Computed values

tantalum in Im-3m, cubic, in shear on (110) along [1-10], other stresses relaxed by DFT (r2SCAN) → true (Cauchy) shear stress when sheared by 1.4% 0.70 GPa, true (Cauchy) shear stress when sheared by 3.5% 1.83 GPa, true (Cauchy) shear stress when sheared by 7% 3.63 GPa, true (Cauchy) shear stress when sheared by 8.8% 4.37 GPa, true (Cauchy) shear stress when sheared by 9.6% 4.63 GPa, true (Cauchy) shear stress when sheared by 10.5% 4.72 GPa
silicon in Fd-3m, cubic, under a constant hydrostatic pressure of 8 GPa, in shear on (111) along [11-2], other stresses relaxed, stress and strain counted from the hydrostatic state by RPBE → true (Cauchy) shear stress when sheared by 21% 6.32 GPa, true (Cauchy) shear stress when sheared by 24.5% 6.40 GPa, true (Cauchy) shear stress when sheared by 28% 6.38 GPa, true (Cauchy) shear stress when sheared by 31.5% 6.03 GPa
aluminum nitride in P63mc, hexagonal, ordered alloy with Ge substituting for 1 of 8 Al atoms, wurtzite structure, neutral Al7GeN8 cell of symmetry P3m1, in shear on (10-10) along [-12-10], other stresses relaxed by DFT (r2SCAN) (remark: run without spin, though a magnetic state lies lower at the highest stress) → true (Cauchy) shear stress when sheared by 17.5% 15.2 GPa, true (Cauchy) shear stress when sheared by 21% 17.1 GPa, true (Cauchy) shear stress when sheared by 24.5% 17.9 GPa, true (Cauchy) shear stress when sheared by 28% 17.6 GPa
gallium oxide in C2/m, monoclinic, β-gallia-type structure, axes b < c < a, β = 104°, in shear on (001) along [010], other stresses relaxed by RPBE → true (Cauchy) shear stress when sheared by 1.4% 0.48 GPa, true (Cauchy) shear stress when sheared by 3.5% 1.15 GPa, true (Cauchy) shear stress when sheared by 5.2% 1.60 GPa, true (Cauchy) shear stress when sheared by 6.1% 1.72 GPa, true (Cauchy) shear stress when sheared by 7% 1.76 GPa, true (Cauchy) shear stress when sheared by 7.4% 1.72 GPa
gallium arsenide in F-43m, cubic, ordered alloy with B substituting for 1 of 8 Ga atoms, neutral Ga7BAs8 cell of symmetry F-43m, in shear on (111) along [11-2], other stresses relaxed by DFT (r2SCAN) → true (Cauchy) shear stress when sheared by 1.4% 0.59 GPa, true (Cauchy) shear stress when sheared by 3.5% 1.43 GPa, true (Cauchy) shear stress when sheared by 7% 2.68 GPa, true (Cauchy) shear stress when sheared by 10.5% 3.75 GPa, true (Cauchy) shear stress when sheared by 14% 4.64 GPa, true (Cauchy) shear stress when sheared by 17.5% 5.35 GPa
zinc oxide in P63mc, hexagonal, wurtzite structure, in shear on (10-11) along [-12-10], other stresses relaxed by DFT (r2SCAN) → true (Cauchy) shear stress when sheared by 1.4% 0.58 GPa, true (Cauchy) shear stress when sheared by 3.5% 1.39 GPa, true (Cauchy) shear stress when sheared by 7% 2.75 GPa, true (Cauchy) shear stress when sheared by 10.5% 4.02 GPa, true (Cauchy) shear stress when sheared by 14% 5.21 GPa, true (Cauchy) shear stress when sheared by 17.5% 6.30 GPa
germanium in Fd-3m, cubic, in shear on (111) along [-1-12], other stresses relaxed by RPBE → true (Cauchy) shear stress when sheared by 1.4% 0.52 GPa, true (Cauchy) shear stress when sheared by 3.5% 1.35 GPa, true (Cauchy) shear stress when sheared by 7% 2.77 GPa, true (Cauchy) shear stress when sheared by 10.5% 4.08 GPa, true (Cauchy) shear stress when sheared by 14% 5.36 GPa, true (Cauchy) shear stress when sheared by 17.5% 6.41 GPa
rhodium in Fm-3m, cubic, in shear on (001) along [100], other stresses relaxed by RPBE → true (Cauchy) shear stress when sheared by 15.8% 16.7 GPa, true (Cauchy) shear stress when sheared by 17.5% 15.6 GPa
GaN in P63mc, wurtzite structure, in shear on (11-22) along [11-2-3], other stresses relaxed by DFT (PBEsol) → true (Cauchy) shear stress when sheared by 21% 20.5 GPa, true (Cauchy) shear stress when sheared by 23.2% 20.9 GPa, true (Cauchy) shear stress when sheared by 24.5% 20.7 GPa, true (Cauchy) shear stress when sheared by 25.4% 20.6 GPa, true (Cauchy) shear stress when sheared by 26.2% 20.0 GPa, true (Cauchy) shear stress when sheared by 28% 17.3 GPa
TiN in Fm-3m, under a constant hydrostatic tension of 2 GPa, in shear on (110) along [1-10], other stresses relaxed, stress and strain counted from the hydrostatic state by DFT (r2SCAN) (remark: past the first instability in r2SCAN) → true (Cauchy) shear stress when sheared by 14% 26.7 GPa, true (Cauchy) shear stress when sheared by 17.5% 28.9 GPa, true (Cauchy) shear stress when sheared by 21% 29.2 GPa, true (Cauchy) shear stress when sheared by 24.5% 28.4 GPa
nickel monoaluminide in Pm-3m, cubic, in shear on (112) along [-1-11], other stresses relaxed by RPBE → true (Cauchy) shear stress when sheared by 21% 5.18 GPa, true (Cauchy) shear stress when sheared by 24.5% 5.78 GPa, true (Cauchy) shear stress when sheared by 28% 6.25 GPa, true (Cauchy) shear stress when sheared by 31.5% 6.81 GPa, true (Cauchy) shear stress when sheared by 35% 7.06 GPa, true (Cauchy) shear stress when sheared by 38.5% 7.34 GPa
indium phosphide in F-43m, cubic, in shear on (110) along [001], other stresses relaxed by DFT (r2SCAN) → true (Cauchy) shear stress when sheared by 1.4% 0.64 GPa, true (Cauchy) shear stress when sheared by 3.5% 1.61 GPa, true (Cauchy) shear stress when sheared by 7% 3.20 GPa, true (Cauchy) shear stress when sheared by 10.5% 4.82 GPa, true (Cauchy) shear stress when sheared by 14% 6.41 GPa, true (Cauchy) shear stress when sheared by 17.5% 8.01 GPa
tungsten disilicide in I4/mmm, tetragonal, C11b structure, in shear on (001) along [100], other stresses relaxed by RPBE (remark: past the first instability in r2SCAN) → true (Cauchy) shear stress when sheared by 24.5% 36.0 GPa, true (Cauchy) shear stress when sheared by 25.4% 36.1 GPa, true (Cauchy) shear stress when sheared by 26.2% 36.1 GPa, true (Cauchy) shear stress when sheared by 27.1% 35.2 GPa, true (Cauchy) shear stress when sheared by 28% 33.1 GPa
copper in Fm-3m, cubic, under a constant hydrostatic pressure of 4 GPa, in shear on (111) along [11-2], other stresses relaxed, stress and strain counted from the hydrostatic state by RPBE → true (Cauchy) shear stress when sheared by 15.8% 2.10 GPa, true (Cauchy) shear stress when sheared by 17.5% 2.01 GPa
carbon in Fd-3m, cubic, under a constant hydrostatic pressure of 8 GPa, in shear on (111) along [11-2], other stresses relaxed, stress and strain counted from the hydrostatic state by RPBE → true (Cauchy) shear stress when sheared by 34.1% 90.2 GPa
zirconium diboride in P6/mmm, hexagonal, AlB2-type structure, in shear on (0001) along [2-1-10], other stresses relaxed by DFT (r2SCAN) → true (Cauchy) shear stress when sheared by 21% 40.0 GPa
aluminum in Fm-3m, cubic, under a constant hydrostatic pressure of 8 GPa, in shear on (111) along [11-2], other stresses relaxed, stress and strain counted from the hydrostatic state by RPBE → true (Cauchy) shear stress when sheared by 1.4% 0.57 GPa, true (Cauchy) shear stress when sheared by 3.5% 1.39 GPa, true (Cauchy) shear stress when sheared by 7% 2.65 GPa, true (Cauchy) shear stress when sheared by 10.5% 3.46 GPa, true (Cauchy) shear stress when sheared by 14% 3.98 GPa
Ru in P63/mmc, in shear on (10-10) along [0001], other stresses relaxed by DFT (PBEsol) → true (Cauchy) shear stress when sheared by 1.4% 2.88 GPa, true (Cauchy) shear stress when sheared by 3.5% 7.13 GPa, true (Cauchy) shear stress when sheared by 7% 13.6 GPa, true (Cauchy) shear stress when sheared by 10.5% 18.1 GPa, true (Cauchy) shear stress when sheared by 12.2% 19.3 GPa, true (Cauchy) shear stress when sheared by 13.5% 19.8 GPa
silicon carbide in P63mc, hexagonal, 4H polytype, in shear on (10-10) along [-12-10], other stresses relaxed by RPBE → true (Cauchy) shear stress when sheared by 21% 31.2 GPa, true (Cauchy) shear stress when sheared by 24.5% 33.0 GPa, true (Cauchy) shear stress when sheared by 28% 33.8 GPa, true (Cauchy) shear stress when sheared by 31.5% 33.4 GPa, true (Cauchy) shear stress when sheared by 35% 31.7 GPa
LiTaO3 in R3c, LiNbO3-type structure, in shear on (01-12) along [01-1-1], other stresses relaxed by DFT (r2SCAN) → true (Cauchy) shear stress when sheared by 1.4% 1.20 GPa, true (Cauchy) shear stress when sheared by 3.5% 2.97 GPa, true (Cauchy) shear stress when sheared by 7% 5.76 GPa, true (Cauchy) shear stress when sheared by 10.5% 8.32 GPa, true (Cauchy) shear stress when sheared by 12.2% 9.55 GPa, true (Cauchy) shear stress when sheared by 14% 10.6 GPa
lithium niobate in R3c, rhombohedral, LiNbO3-type structure, in shear on (01-12) along [0-111], other stresses relaxed by DFT (PBEsol) → true (Cauchy) shear stress when sheared by 17.5% 10.0 GPa, true (Cauchy) shear stress when sheared by 21% 5.58 GPa
tungsten in Im-3m, cubic, in shear on (112) along [11-1], other stresses relaxed by DFT (PBEsol) → true (Cauchy) shear stress when sheared by 1.4% 2.29 GPa, true (Cauchy) shear stress when sheared by 3.5% 5.70 GPa, true (Cauchy) shear stress when sheared by 7% 10.9 GPa, true (Cauchy) shear stress when sheared by 10.5% 15.1 GPa, true (Cauchy) shear stress when sheared by 14% 18.2 GPa, true (Cauchy) shear stress when sheared by 17.5% 20.3 GPa
NbN in Fm-3m, in shear on (110) along [1-10], other stresses relaxed by DFT (PBEsol) (remark: in r2SCAN the structure is unstable, or nearly so, even before it's strained) → true (Cauchy) shear stress when sheared by 1.4% 4.15 GPa, true (Cauchy) shear stress when sheared by 3.5% 9.68 GPa, true (Cauchy) shear stress when sheared by 7% 17.8 GPa, true (Cauchy) shear stress when sheared by 10.5% 23.7 GPa, true (Cauchy) shear stress when sheared by 14% 26.6 GPa, true (Cauchy) shear stress when sheared by 17.5% 27.5 GPa
TaN in Fm-3m, in shear on (110) along [1-10], other stresses relaxed by DFT (PBEsol) (remark: in r2SCAN the structure is unstable, or nearly so, even before it's strained) → true (Cauchy) shear stress when sheared by 1.4% 4.61 GPa, true (Cauchy) shear stress when sheared by 3.5% 10.7 GPa, true (Cauchy) shear stress when sheared by 7% 18.0 GPa, true (Cauchy) shear stress when sheared by 10.5% 22.5 GPa, true (Cauchy) shear stress when sheared by 14% 24.3 GPa, true (Cauchy) shear stress when sheared by 16% 24.5 GPa
Pt in Fm-3m, in shear on (111) along [11-2], other stresses relaxed by RPBE (remark: so low a stress is rough, and there may be a later peak; sensitive to the electronic smearing) → true (Cauchy) shear stress when sheared by 10.5% 0.76 GPa
lanthanum oxide in P-3m1, trigonal, A-type structure, in shear on (10-11) along [-12-10], other stresses relaxed by DFT (r2SCAN) (remark: the indices depend on the axes' setting, which may be turned 180° about c from the usual one) → true (Cauchy) shear stress when sheared by 1.4% 0.28 GPa, true (Cauchy) shear stress when sheared by 3.5% 0.71 GPa, true (Cauchy) shear stress when sheared by 7% 1.44 GPa, true (Cauchy) shear stress when sheared by 10.5% 2.20 GPa, true (Cauchy) shear stress when sheared by 14% 2.95 GPa, true (Cauchy) shear stress when sheared by 17.5% 3.60 GPa
Al2O3 in R-3c, corundum-type structure, in shear on (01-12) along [0-111], other stresses relaxed by RPBE → true (Cauchy) shear stress when sheared by 1.4% 2.37 GPa, true (Cauchy) shear stress when sheared by 3.5% 5.89 GPa, true (Cauchy) shear stress when sheared by 7% 11.7 GPa, true (Cauchy) shear stress when sheared by 10.5% 17.1 GPa, true (Cauchy) shear stress when sheared by 12.2% 19.6 GPa, true (Cauchy) shear stress when sheared by 14% 21.7 GPa
iridium in Fm-3m, cubic, in shear on (110) along [1-10], other stresses relaxed by DFT (PBEsol) (remark: past the first instability in r2SCAN) → true (Cauchy) shear stress when sheared by 29.8% 32.5 GPa, true (Cauchy) shear stress when sheared by 31.5% 30.7 GPa
cobalt disilicide in Fm-3m, cubic, fluorite-type structure, in shear on (001) along [100], other stresses relaxed by DFT (r2SCAN) (remark: past the first instability in r2SCAN) → true (Cauchy) shear stress when sheared by 28% 14.0 GPa, true (Cauchy) shear stress when sheared by 29.1% 14.2 GPa, true (Cauchy) shear stress when sheared by 30.3% 14.1 GPa, true (Cauchy) shear stress when sheared by 31.5% 13.6 GPa